Simulation summary

unsupported (001) nanosheet comprising 6 cationic layers of orthorhombic Pca21-HfO2, polar axis ∥ c, per 1×2 cell of 52 Å²: 2 OH⁻ on the positive face, 2 H⁺ on the negative face, 2 La-for-Hf substitutions, 1 O vacancy, with La in the surface cation layer at the negative end of the polarization; r2SCAN+rVV10 (remark: not checked against measurements; includes a lasting rearrangement of the host); average ECN of La 5.25; average bond length around lanthanum 2.391 angstrom; average net Bader charge per La atom 2.18 e; d_min(La–La) 5.05 angstrom; minimum La–oxygen vacancy separation 1.84 angstrom; bond-vector change averaged over bonds far from the dopants 0.02 angstrom
unsupported (101) nanosheet comprising 6 cationic layers of t-ZrO2 (P42/nmc), indexed with a = 3.6 Å, b = 3.6 Å, c = 5.2 Å, no adsorbates, La-doped in the first cation layer, 2 La on Zr sites and 1 O vacancy per 45 Å² cell; r2SCAN+rVV10 (remark: not checked against measurements); average ECN of La 6.45; average bond length around lanthanum 2.428 angstrom; average net Bader charge per La atom 2.15 e; d_min(La–La) 3.58 angstrom; minimum La–oxygen vacancy separation 4.12 angstrom; bond-vector change averaged over bonds far from the dopants 0.03 angstrom